First-principles data

compound  case  theory  remark  result
In-Ga-Zn oxide (amorphous, 2:3:1 metal atomic ratio)  O atom (bonded to 1 In and 2 Ga; 3.08 Å from the defect) at an O vacancy (charge 0; the missing O was bonded to 2 In, 1 Ga and 1 Zn; nearest metals Zn at 1.6 Å, Ga at 1.7 Å, In at 2.4 Å, In at 2.6 Å and In at 3.5 Å)  DFT (r2SCAN)  not checked against measurements; a learned potential made the glass; with the core hole its sign may differ  initial-state O 1s binding-energy shift (relative to its element's mean in the defect-free film) -0.05 eV; initial-state O 1s binding-energy shift (relative to the same atom without the defect) -0.22 eV
a-InGaO (In:Ga = 3:1)  O atom (bonded to 4 In; 2.34 Å from the defect) at interstitial H (charge -1; as H on metal; nearest metals In at 1.8 Å, In at 1.9 Å, In at 2.9 Å, In at 3.2 Å and In at 3.3 Å)  DFT (r2SCAN)  such values missed their lab check; a learned potential made the glass; usually not the lowest form at this charge  quadrupole coupling C_Q of ¹⁷O 3.52 MHz; field-gradient asymmetry η 0.15
cubic SiC (3C, F-43m) doped with 7.6×10²⁰ cm⁻³ Pb (1.56% of the C sites)  periodic array of neutral dopants, at the undoped r2SCAN lattice, no spin-orbit coupling  DFT (r2SCAN)  not checked against measurements  band velocity relative to the undoped band's (corrected for the array's band folding, conduction band, at the level that one electron per dopant would reach) 1.01; spectral weight kept by the unfolded band (conduction band, at the level that one electron per dopant would reach) 88 %; share of the band on Pb (conduction band, at the level that one electron per dopant would reach) 3.2 %; share of the band on the replaced atom before doping (conduction band, at the level that one electron per dopant would reach) 0.4 %
otherwise clean silicon (001)-(2×1) surface whose top atomic layer is germanium  reaction PHC(CH3)3* → PH* + H* + CH2C(CH3)2(g) (β-hydride elimination; the group's β H atom goes to a surface Ge atom that is two bonds from its site) at the two atoms of one dimer (Ge-PHC(CH3)3 and Ge-H), 2.36 nm² cell  r2SCAN+rVV10  -  zero-point correction to the activation barrier -0.17 eV; zero-point correction to the reaction energy (to the separated products) -0.20 eV